Simulation summary

When a (10-10) slab of MoP (molybdenum phosphide) (space group P63/mmc, No. 194) (5.5 Å slab) is calculated with DFT (PBEsol), the γ_surf is 1.80 J/m².

When Cd2SeS (space group P-4m2, No. 115) is calculated with r2SCAN meta-GGA, the volume is 27.2 Å³ per atom.

We ran DFT (PBEsol) on germanium replacing aluminum (site 4 of 4) in Al4P3Sb (space group R3m, No. 160) (1-in-16 replacement) and found that its substitution energy is 1.62 eV.

When a (110) slab of CsTlClI (space group P4mm, No. 99) (3.4 Å slab) is calculated with WC, the ionisation energy is 4.88 eV.

When NaLi2H3 (sodium lithium hydride) (space group P-3m1, No. 164) is calculated with MACE-MPA-0+D3(BJ) (machine-learned potential), the E_f is -0.43 eV atom⁻¹.

When a (100) slab of Ti3MoN2 (titanium molybdenum nitride) (space group Imm2, No. 44) (6.2 Å slab) is calculated with r2SCAN meta-GGA, the calculated Eg is 0.00 eV.

We ran r2SCAN meta-GGA on WN (space group P63mc) and found that its DOS within ~0.4 eV of EF is 0.633 states/eV per atom.

We ran revPBE on a neutral Al vacancy (site 2 of 3) in ScAl3O6 (space group Cm) (30-atom cell) and found that its calculated widest band gap in the vicinity of the Fermi level is 4.007 eV and its calculated energy gap between occupied and unoccupied states is 0.000 eV.